DFT results

ZrMoN2 in P4/mmm
functional: optB88-vdW
calculated band gap: 0.00 eV

Ta2AsP in Imm2, Imm2 order with 17% unlike pairs
functional: MS-B86bl
calculated band gap: 0.00 eV

CuCr4AlSe8 in F-43m, +1% uniaxial strain along [110]
functional: HSE06 hybrid DFT
calculated band gap: 0.94 eV

Fe7Pt3PdNi3 in P4mm, on the lattice of Fe7Co3PdNi3
functional: DFT (PBEsol)
calculated band gap: 0.00 eV

Ca6MoWO12 in R-3, +3% uniaxial strain along [11-20], other dimensions held
functional: r2SCAN0
calculated band gap: 5.08 eV

Ti6Y2N in P-3m1, at 3 GPa
functional: PBEsol+DMFT
calculated band gap: 0.00 eV

In3Al5PAs7 in R3m
functional: HSE06 hybrid DFT
calculated band gap: 1.41 eV

Au3CuIn2 in P3m1
functional: HSE06 hybrid DFT
calculated band gap: 0.00 eV

SiH4 in I-43m
functional: r2SCAN+rVV10
calculated band gap: 7.20 eV

ZrNb2MoS8 in P3m1
functional: rev-vdW-DF2
calculated band gap: 0.00 eV

VPt2S6 in P-3m1, at 2 GPa
functional: HSE12s
calculated band gap: 0.00 eV

LaYAl2O6 in Imm2, -1.6% uniaxial strain along [100]
functional: HSE06@PBE
calculated band gap: 6.03 eV

HfNb4C5 in R-3m
functional: DFT (PBEsol)
calculated band gap: 0.00 eV

Cs2GaH4F in P4/mmm, on the lattice of Cs2AlH4F
functional: mTASK
calculated band gap: 4.67 eV

SrCrF4 in I4/mcm, spins ferromagnetic
functional: M05-2X
calculated band gap: 7.77 eV

Na2LiNiH6 in Fm-3m, at 9 GPa
functional: v2-sregTM
calculated band gap: 0.00 eV

AmO2 in Fm-3m
functional: HSE06 hybrid DFT
remark: doubtful
calculated band gap: 0.00 eV

PtRhNiAl3 in P4mm, -2.4% uniaxial strain along [110]
functional: r2SCAN meta-GGA
calculated band gap: 0.00 eV

AgIn8Bi2 in C2/m, -3.6% biaxial strain in the (100) plane
functional: vdW-DF-cx
calculated band gap: 0.00 eV

CaLaPd2Pb2 in P-3m1
functional: HISS
calculated band gap: 0.00 eV

Au4Ni3 in Cm
functional: r2SCAN meta-GGA
calculated band gap: 0.00 eV

GaVO4 in I4_1/amd
functional: N12-SX
calculated band gap: 4.73 eV

AuI in Cmcm
functional: SCAN
calculated band gap: 2.06 eV

Sc2MnAuC in P4/mmm
functional: HSE06 hybrid DFT
remark: not the ground state
calculated band gap: 0.00 eV

MgHfPtZn in P42/mmc
functional: r2SCAN meta-GGA
calculated band gap: 0.00 eV

Cu2ZnSi2 in C2/m, +2% biaxial strain in the (001) plane
functional: HSEsol
calculated band gap: 0.00 eV

tausonite (SrTiO3), +1.2% biaxial strain in the (111) plane
functional: mBEEF
calculated band gap: 2.22 eV
expt.: unstrained SrTiO3 (cubic perovskite, Pm-3m): band gap 3.3 eV (indirect, approximate)

K2UO4 in I4/mmm, +1% biaxial strain in the (100) plane
functional: DSH
calculated band gap: 6.20 eV

In7AlP8 in Pmm2
functional: HSE06 hybrid DFT
calculated band gap: 0.00 eV

Sc2SnTeSe4 in P1
functional: HSE06 hybrid DFT
calculated band gap: 1.51 eV

Fe2In in P-3m1, on the lattice of Fe2Al
functional: rMGGAC
calculated band gap: 0.00 eV

RbAuF6 in R-3m
functional: rSCAN
calculated band gap: 2.87 eV